First-principles data

O vacancy that has trapped two H in amorphous In–Zn oxide of composition In:Zn = 2:1, 8 sampled electron trap sites, EF at the CBM by DD-PBE0 (remark: a learned potential made the glass; not checked against measurements) → fraction of sites for which q = +2 is the stable charge state 100 %
baddeleyite-type hafnia, pair made of a substitutional F impurity at the O site and a substitutional F impurity at the O site (F(O)–F(O)), charge 0, on the O site with 3 Hf at 2.04 to 2.14 Å, atom: F with 3 Hf at 2.20 to 2.29 Å, 1 F at 2.27 Å and 5 O at 2.55 to 2.77 Å, part of the defect by r²SCAN → ground-state Bader charge of F -0.82 e
reaction of Si(OH)2(CH3)(OSiH3) with HF in water to give SiF(OH)2(CH3) and SiH3(OH), 1 molar in pure water, molecules treated as undissociated, explicit solvent omitted by ωB97M-V/C-PCM//B3LYP-D4 (remark: checked against only a few measurements) → Gibbs free energy of reaction at 25 °C -31.3 kJ mol⁻¹
regular Al-O bond near the interface of Al2O3 on Ge(001), 0.9 Å into the amorphous Al2O3 from interface 1, the upper (001) face of Ge against Al2O3, total charge 0, reaction: Al-O + H2 → Al-H + H-O by RPBE (remark: one path at one site in one model; the end is hardly a minimum; not checked against measurements) → reverse barrier 0.02 eV, energy of reaction (final minus initial state) 2.34 eV